Task: estimate the DFT-r2SCAN result for RbYO₂ (P6₃/mmc).
Answer: CBM effective mass 0.65 m_e

Q: What does r2SCAN+D4 give for CuScS₂ (P3m1)?
A: The CBM effective mass is 0.84 m_e.

Task: estimate the DFT-r2SCAN result for HfSnO₄ (P2/c).
Answer: CBM effective mass 0.49 m_e

Q: What does DFT-r2SCAN give for half-Heusler HfCoSb?
A: The CBM effective mass is 1.30 m_e.

Q: What does r2SCAN+rVV10 give for RbFeSe₂ (Immm)?
A: The CBM effective mass is 6.12 m_e.

Q: What does r2SCAN+D4 give for Ga₂PSCl (P3m1)?
A: The CBM effective mass is 0.26 m_e.

Q: What does DFT-r2SCAN give for RbLiO (P6₃/mmc)?
A: The CBM effective mass is 0.40 m_e.

Task: estimate the DFT-r2SCAN result for Li2MgCdSb2 (P-4m2).
Answer: CBM effective mass 0.27 m_e

Q: What does DFT-r2SCAN give for SrCaGaSbO₆ (R3)?
A: The CBM effective mass is 0.39 m_e.

Q: What does r2SCAN+rVV10 give for GeSi (P63mc)?
A: The CBM effective mass is 0.30 m_e.

Q: What does DFT-r2SCAN give for BaSrBiTaO6 (R3)?
A: The CBM effective mass is 0.77 m_e.

Q: What does DFT-r2SCAN give for LaInOI₂ (P4/nmm)?
A: The CBM effective mass is 0.70 m_e.

Q: What does r2SCAN+rVV10 give for Al₂Ge₂Te₅ (P3̄m1)?
A: The CBM effective mass is 0.28 m_e.

Q: What does r2SCAN+rVV10 give for cesium tin(IV) iodide (Fm3̄m)?
A: The CBM effective mass is 0.23 m_e.

Q: What does r2SCAN+rVV10 give for ZnBe₂I₄Br₂ (Ibam)?
A: The CBM effective mass is 1.40 m_e.

Q: What does DFT-r2SCAN give for Mg3In2N4 (C2)?
A: The CBM effective mass is 0.16 m_e.

Q: What does DFT-r2SCAN give for ZnGaBO4 (I-4)?
A: The CBM effective mass is 0.38 m_e.

Task: estimate the DFT-PBE result for Tl₂BaTe₂O₈ (R3̄m).
Answer: CBM effective mass 0.46 m_e

Q: What does r2SCAN+rVV10 give for LaIn₂I₅ (P2₁/m)?
A: The CBM effective mass is 4.33 m_e.

Q: What does DFT-r2SCAN give for Sb₂(AsO₄)(PO₄) (P2₁/m)?
A: The CBM effective mass is 1.22 m_e.

Q: What does DFT-PBEsol give for Ac₂MgO₄ (Cmce)?
A: The CBM effective mass is 0.56 m_e.

Q: What does r2SCAN+rVV10 give for RbCd₂SbBr₂ (P4̄m2)?
A: The CBM effective mass is 0.22 m_e.

Q: What does r2SCAN+rVV10 give for rock-salt gallium nitride?
A: The CBM effective mass is 0.25 m_e.
In the lab, GaN (wurtzite) shows an electron mass of 0.2 m_e (Gamma valley).

Q: What does DFT-r2SCAN give for CuMg4AsS3 (P3m1)?
A: The CBM effective mass is 0.20 m_e.

Q: What does r2SCAN+rVV10 give for LiSr2AgSb2 (P-6m2)?
A: The CBM effective mass is 0.33 m_e.

Q: What does r2SCAN+D4 give for CuSeCN (P63mc)?
A: The CBM effective mass is 0.97 m_e.

Task: estimate the r2SCAN+rVV10 result for NbSe₂Br₂ (C2/m).
Answer: CBM effective mass 0.87 m_e

Q: What does r2SCAN+rVV10 give for SrSnS3 (Pnma)?
A: The CBM effective mass is 0.65 m_e.

Task: estimate the r2SCAN+rVV10 result for CuTe2I (P21/c).
Answer: CBM effective mass 1.16 m_e

Q: What does r2SCAN+rVV10 give for YSc₂Se₃Cl₃ (Pmmn)?
A: The CBM effective mass is 2.13 m_e.

Q: What does r2SCAN+rVV10 give for SrGa₂P₂ (P6₃/mmc)?
A: The CBM effective mass is 0.34 m_e.

Q: What does DFT-r2SCAN give for KPbLaSe3 (Cmcm)?
A: The CBM effective mass is 0.26 m_e.